Calculated properties

Crystal  Symmetry  System  Theory  Remark  Result
initially bare Nb(110), after adsorbing 1.1 Br per nm²  -  removal of one surface atom as Nb(g), 0.92 nm² cell  RPBE//r2SCAN+rVV10  not checked against measurements; an upper bound  lowest removal energy found among the sites, with any ligands supplied by the surface 7.45 eV
alpha-GaN  -  migration of the iron interstitial, path: the lowest for long-range travel within one plane, charge +1  HSE06  a loosely converged saddle; not checked against measurements  migration energy ΔEm 0.84 eV
aqueous cleavage of the Si-Si bond of SiF-Si at a corner of a ten-atom cage cut from silicon and capped with H, as on a (111) face (a cluster model of silicon) by F⁻ with NH4⁺  -  1 M pre-complexed etchant, +3 explicit H2O, associative route  PBE0-D3(BJ)/SMD//B3LYP-D4  this method missed its lab check; the change with temperature is unreliable; B3LYP-D4 and ωB97M-V disagree, so the saddle may be misplaced  log10 of the pseudo-first-order Eyring rate constant per bond in s⁻¹ at 80 °C and 1 mol/L preassociated etchant -2.6
Si0.5Ge0.5(100)-(2×1), with one H on each dimer atom, then modified (added HCl: 3.3 per nm²)  -  recoil ejection of H from the surface, kick along the outward normal to the H atom, which has 1 H-Ge bond to the surface and lies 2.10 Å below the highest atom, 1.22 nm² cell at 0 K, one trajectory after a recoil of 3.337 eV  r2SCAN molecular dynamics  -  outward z-displacement of H at time 2.26 fs 0.53 Å; outward z-displacement of H at time 5.26 fs 1.05 Å; outward z-displacement of H at time 9.77 fs 1.56 Å; outward z-displacement of H at time 16.15 fs 2.05 Å; outward z-displacement of H at time 24.37 fs 2.52 Å
amorphous In-Ga-Zn oxide (In:Ga:Zn = 4:1:1)  -  In atom (bonded to 4 O; to 6 O without the defect; 2.55 Å from the defect) at an O vacancy with one H 4.1 Å away (charge -1; as H on metal; the missing O was bonded to 3 In and 1 Ga; the metals nearest to the vacant site are In at 1.6 Å, In at 1.7 Å, In at 2.5 Å, In at 3.3 Å and In at 3.4 Å)  r2SCAN  such values missed their lab check, which had only other elements; a learned potential made the glass; it may ionize in a larger cell; metals trap two of the electrons, and in HSE06 such forms are almost never as stable as charge +1  ¹¹⁵In nuclear quadrupole coupling constant (C_Q) 224 MHz; quadrupolar asymmetry parameter ηQ 0.69
amorphous InGaO_x (In/Ga = 1/2)  -  O atom (bonded to 3 Ga; 2.59 Å from the defect) at interstitial H (charge -1; as H on metal; nearest metals Ga at 1.8 Å, In at 2.0 Å, In at 2.7 Å, Ga at 3.2 Å and In at 3.4 Å)  r2SCAN  such values missed their lab check; a learned potential made the glass; usually not the lowest form at this charge  electric quadrupole coupling constant C_Q of the O-17 nucleus 4.44 MHz; quadrupolar asymmetry parameter ηQ 0.71
clean Mo(110)  -  band of the bend of CH bonded to two C and Mo (mixed with the C-C stretch of CH bonded to two C and Mo; bend of CH bonded to two C and two Mo; the highest in wavenumber of 3 such; one mode per cell) at the reacting site after the step C5H5* → C5H4* + H* (earlier: Cp is adsorbed alone), supercell cross-section 1.1 nm²  r2SCAN+rVV10  not checked against measurements; the product may have lower forms  surface-normal component of the infrared intensity per cell 0.7 km/mol
the gas-phase ligand exchange SiH(N(CH3)2)3 + AlCl3 → SiCl(N(CH3)2)3 + AlHCl2  -  -  r2SCAN-D4//ωB97X-D3(BJ)  not checked against measurements  enthalpy change of the reaction at 298 K 28.9 kJ/mol
polar orthorhombic (Pca21) HfO₂ with Lu on 6.25% of the cation sites and compensating vacancies on 1.56% of the O sites  -  film orientation (111), biaxial strain -2%, alloy model: one Hf₃₀Lu₂O₆₃ SQS, domain state: single, tensor axes: 1 = long axis, 3 = P direction from the fluorite reference  LDA  not checked against measurements  elastic constant C11 448 GPa; elastic constant C22 417 GPa; elastic constant C33 402 GPa; elastic constant C23 150 GPa; elastic constant C13 159 GPa; elastic constant C12 198 GPa
monoclinic HfO2(001) on amorphous SiO2  -  Hf atom (bonded to 5 O at 2.07 to 2.31 Å and 1 Hf at 3.16 Å; 1.8 Å from the defect's centre; 1.6 Å into the monoclinic HfO2 from the interface) at an O vacancy (charge -1; spin moment 1 μB; 0.8 Å into the monoclinic HfO2 from the interface) in a stack  HSE06 ΔSCF  atoms' shifts narrowly missed their lab check; one small model of the interface; the mean of any spin-split line; the frozen core made Hf's shifts 21% too large in test molecules  Hf 4f binding energy shift with respect to the same atom without the defect -1.58 eV
metathesis reaction NiHCl + SiH₄ → NiH₂ + SiH₃Cl in the gas phase  -  -  ωB97X-D3(BJ)  -  standard entropy of activation at 298 K (p° = 1 bar) on the triplet surface with respect to infinitely separated reactants -127.5 J/(mol K); ZPE(TS) − ZPE(separated reactants) for the triplet channel 6.7 kJ/mol
monoclinic Ga₂O₃  -  iron–magnesium defect pair (Fe_Ga–Mg_Ga), charge 0, spin 2, on the Ga site with 6 O at a mean 2.00 Å and the Ga site with 6 O at a mean 2.00 Å, about C1 symmetry, nucleus: Ga with 6 O at 1.92 to 2.11 Å, 3.06 Å from the atom with the most spin  DD-PBE0 on HSE06 geometries  the isotropic part lacks core polarization  isotropic hyperfine parameter a(⁶⁹Ga) 9.02 MHz; axial hyperfine coupling constant b of ⁶⁹Ga (with A∥ = a + 2b) 0.89 MHz
gaseous Ti(NH2)3(NMe2)  -  name: triamido(dimethylamido)titanium  binary-encounter-Bethe (BEB) theory on G0W0 levels//ωB97X-D3(BJ)  not checked against measurements  10 eV total electron ionisation (EI) cross-section 0.597 Å²; 12 eV total electron ionisation (EI) cross-section 1.81 Å²; 15 eV total electron ionisation (EI) cross-section 4.25 Å²; 20 eV total electron ionisation (EI) cross-section 9.05 Å²; 30 eV total electron ionisation (EI) cross-section 15.6 Å²; 50 eV total electron ionisation (EI) cross-section 21.0 Å²
ZrO₂ on Si(001) with an interfacial SiO₂ layer  -  Si dangling bond (backed by three Si) (charge 0; spin moment 1 μB; 0.6 Å into the Si from the Si/SiO2 interface at the channel's upper face; nearest its centre are Si at 0.0 Å, Si at 2.3 Å and Si at 2.4 Å) in a stack  PBEsol on HSE06 geometries  atoms' shifts narrowly missed their lab check; one small model of the interface  defect-induced Si 2p core-level binding-energy shift without final-state effects, for an individual atom 0.0 Å from the defect centre 0.19 eV; defect-induced Si 2p core-level binding-energy shift without final-state effects, for an individual atom 2.3 Å from the defect centre 0.04 eV; defect-induced initial-state Si 2p binding-energy shift averaged over 2 atoms 2.4 Å from the defect center 0.04 eV; defect-induced Si 2p core-level binding-energy shift without final-state effects, for an individual atom 3.4 Å from the defect centre 0.05 eV; defect-induced O 1s core-level binding-energy shift without final-state effects, for an individual atom 3.5 Å from the defect centre 0.00 eV; defect-induced Si 2p core-level binding-energy shift without final-state effects, for an individual atom 3.5 Å from the defect centre 0.03 eV
an O vacancy with added N near the interface of amorphous SiO2 on amorphous InGaZnO4  -  5.6 Å into the amorphous SiO2 from interface 1  HISS  one site in one model; a metastable level in HSE06; the same calculation in HSE06 missed its lab check  trap energy ET − EV for the +2/+1 transition, with respect to the a-InGaZnO₄ valence band 2.25 eV; trap energy ET − EV for the +1/0 transition, with respect to the a-InGaZnO₄ valence band 1.29 eV
uncovered (111) face of In₂O₃ in its bixbyite form  -  Cl atom (bonded to Hf; one of 3 alike) of intact adsorbed HfCl4, at a coverage of 0.56/nm²  r2SCAN on r2SCAN+rVV10 geometries  partly dissociated, with a bond stretched by over 18%; at best metastable, as a reacted form is lower  net Bader charge of the chlorine atom in the ground state -0.62 e; Bader charge of Cl with the core hole (hole charge included) 0.09 e; adsorbate Bader electron gain in the core-hole state (overstates charge transfer) 0.17; max–min spread in initial-state Cl 2p3/2 chemical shifts among like atoms 0.07 eV
gas-phase reaction of Ru(CH₂CHCH₂)₂ with H₂O giving the oxidative-addition product RuH(CH₂CHCH₂)₂(OH)  -  -  ωB97X-D3(BJ)  -  Δ‡S at 298 K and 1 bar (singlet PES, referenced to separated reactants) -154.5 J/(mol K); ΔZPE‡ (singlet, relative to separated reactants) 3.8 kJ/mol
bare RuAl(110)  -  ordered monolayer of the thiol C11H24S (R-SH → RS* + ½ H2, R = undecyl), 5.32 molecules per nm², 2 per cell  optB88-vdW on rev-vdW-DF2 geometries  this kind of calculation missed its lab check; r2SCAN+rVV10's magnetism here may be an artefact; such changes were mostly too negative; noisy by about 0.05 eV  Φ_coated − Φ_uncoated -1.41 eV
zinc-blende AsGa  -  nitrogen–tin defect pair (N_As–Sn_Ga), charge 0, C3v symmetry, local vibrational mode: the highest of 2, 2-fold degenerate  r2SCAN  -  wave number within the harmonic approximation 476 cm^-1; harmonic vibrational frequency (64-site supercell, single k-point) 462 cm^-1; harmonic vibrational frequency with the defect's ¹⁴N replaced by ¹⁵N 461 cm^-1
F migration toward the interior of Ti₅Si₃ at its Si/Ti-terminated (0001) facet  -  initial state: most stable subsurface site down to 2.15 Å, final state: most stable site 2.15–4.3 Å deep, moving atom: the most weakly adsorbed of 5 F per cell (10.4 nm⁻²), others remain adsorbed  r2SCAN+rVV10 on rescaled rev-vdW-DF2 geometries  not checked against measurements; the slab may have a lower magnetic state  overall barrier height excluding zero-point energy 1.46 eV
Te-substituted AlSb (F-43m, Sb-site dopant fraction 6.25%, dopant concentration 1.1×10²¹ cm⁻³)  -  ordered neutral dopants, r2SCAN+rVV10 lattice parameters of the pristine host, spin-orbit coupling neglected  TASK on r2SCAN geometries  not checked against measurements  impurity potential seen by electrons 0.02 eV from EC at a crystal momentum transfer of 1.02 Å⁻¹ (rms matrix element × V_cell) 58 eV Å³
gaseous C5F10O  -  name: perfluoro(3-methyl-2-butanone)  G0W0@ωB97X-D3(BJ)//ωB97X-D3(BJ)  -  EB of occupied level 7 (numbered from the HOMO, degenerate levels grouped) 17.0 eV; EB of occupied level 8 (numbered from the HOMO, degenerate levels grouped) 17.6 eV; EB of occupied level 9 (numbered from the HOMO, degenerate levels grouped) 17.9 eV; EB of occupied level 10 (numbered from the HOMO, degenerate levels grouped) 18.3 eV; EB of occupied level 11 (numbered from the HOMO, degenerate levels grouped) 19.9 eV
a single Ga adatom on Pt(100)  -  -  PBEsol  the same calculation in r2SCAN+rVV10 missed its lab check on barriers  adatom migration barrier for hopping in the most favorable direction 1.007 eV; surface exchange barrier 0.704 eV
Pca2_1 Hf₀.₅Zr₀.₅O₂ (001) slab in vacuum (6 cation layers)  -  polarization parallel to c, Hf and Zr on alternate planes, 1×2 cell, 2 × (OH⁻ added at the polarization's positive face, H⁺ added at its negative face), 2 Dy substituting Hf and 1 O vacancy per 53 Å² cell, dopants in the outermost cation layer at the polarization's positive face  r2SCAN+rVV10  not checked against measurements; includes a lasting rearrangement of the host  mean Δ bond vector, doped vs undoped, cation layer 1 from the positive end of the polarization 0.49 Å; mean Δ bond vector, doped vs undoped, cation layer 2 from the positive end of the polarization 0.19 Å; mean Δ bond vector, doped vs undoped, cation layer 3 from the positive end of the polarization 0.06 Å; mean Δ bond vector, doped vs undoped, cation layer 4 from the positive end of the polarization 0.02 Å; mean Δ bond vector, doped vs undoped, cation layer 5 from the positive end of the polarization 0.01 Å; mean Δ bond vector, doped vs undoped, cation layer 6 from the positive end of the polarization 0.00 Å
gas-phase dissociative ionization e⁻ + MoCl(NMe2) → MoCl + NMe2⁺ (rearranged) + 2 e⁻  -  -  PBE0-D3(BJ)//ωB97X-D3(BJ)  not checked against measurements  thermochemical reaction threshold ΔE(0 K) 8.81 eV
Ru(0001), with a quarter layer of O in hcp hollows (2×2)  -  surface Ru atom (bonded to 9 Ru, and to O of the adsorbate; 1.2 Å below the adsorbate-free surface's top heavy atom) beside intact adsorbed SO2, coverage 0.99 per nm²  r2SCAN ΔSCF on r2SCAN+rVV10 geometries  -  EB(Ru 3d5/2) (EF = 0, calibrated to one experimental line) 279.72 eV; EB(Ru 3d5/2) − EB(substrate Ru 3d5/2) -0.28 eV; initial-state term of ΔEB(Ru 3d5/2) relative to the substrate line -0.22 eV; ΔBE_final(Ru 3d5/2) vs. substrate peak -0.06 eV
vitreous TiSi₂O₆  -  one HCl molecule, site of lowest insertion energy in one supercell, nearest atom of the unperturbed glass 2.46 Å from its center, tightest contact H–O 1.63 Å  r2SCAN on r2SCAN+rVV10 geometries  not checked against measurements; a learned potential made the glass; for the intact gas, which may also react with the glass  energy of solution from the gas phase (negative if energetically favourable) 0.02 eV
aqueous complexation of [Zr(C₂H₃O₂)(OH)(H₂O)₅]²⁺ by C₂H₄O₂ yielding [Zr(C₂H₃O₂)₂(H₂O)₄]²⁺ + 2 H₂O  -  ligand, in any protonation state: acetate  r2SCAN-D4/SMD//B3LYP-D4 with no outer waters  not checked against measurements, and ωB97M-V/SMD's mean absolute error on binding constants is 9.3 log units  log K at 25 °C 1.9
thermal ALD CoSi (substrate: CoSi(100), termination: Co/Si, pulse order: Co(iPr-dad)2, SiH₃Cl)  -  doses: 10 Pa for 2 s then 100 Pa for 10 s, with 5 s purges, iPr-dad: 1,4-diisopropyl-1,4-diazabutadiene  a mean-field microkinetic model on optB88-vdW//rev-vdW-DF2 (worse than guessing on published processes)  this model missed its lab check; the model has no sink for the precursor's carbon, so any that stays limits growth; no growth of CoSi, with solid SiC favoured; that may be false, as this functional puts deposition too far uphill  net number of Co atoms deposited per unit area per cycle at 300 °C 0.00 atoms/nm²; net number of Si atoms deposited per unit area per cycle at 300 °C 0.0089 atoms/nm²
m-HfO₂  -  carbon–tin defect pair (C_O–Sn_Hf), charge +1, spin 1/2, on the O site with 3 Hf at a mean 2.08 Å, about C1 symmetry, nucleus: O with 3 Hf at 2.10 to 2.16 Å, 2.72 Å from the atom with the most spin  HSE06  this charge is never the stable one  ¹⁷O HFC principal value Aii (lowest in magnitude) -6.77 MHz; principal component of A(¹⁷O) with the second-largest magnitude -7.06 MHz; ¹⁷O A-tensor eigenvalue of largest magnitude -23.1 MHz; core correction A1c to the ¹⁷O Fermi-contact hyperfine coupling 4.18 MHz
monoclinic O₂Zr  P2₁/c  scandium–tantalum defect pair (Sc_Zr–Ta_Zr), charge -1, spin 1/2, about C1 symmetry, nucleus: Zr with 7 O at 2.06 to 2.26 Å, 3.47 Å from the atom with the most spin  PBEsol on HSE06 geometries  hardly checked against measurements for such a metal; the isotropic part is numerically unsure by about 3 MHz; the isotropic part lacks core polarization  ⁹¹Zr isotropic hyperfine coupling constant -7.86 MHz
gas-phase dissociation SnMe3(NiPr2) → SnMe3 + NiPr2  -  -  PBE0-D3(BJ)//ωB97X-D3(BJ)  not checked against measurements  bond dissociation energy D_0 2.52 eV